Calculated properties

SnInTe$_2$ (R$\bar{3}$m) | G₀W₀@r2SCAN | lifetime of electrons at 2 eV by G0W0: 12.9 fs | inelastic mean free path of electrons at 2 eV by G0W0: 12.8 nm | inelastic mean free path of electrons at 5 eV by G0W0: 2.3 nm | lifetime of holes at 2 eV by G0W0: 8.2 fs | inelastic mean free path of holes at 2 eV by G0W0: 6.0 nm